DFT results

compound & space group & theory & calculated band gap [eV] \\
\hline
Y$_{2}$Se$_{3}$ (yttrium selenide) & R$\bar{3}$, No. 148 & PBEsol & 1.68 \\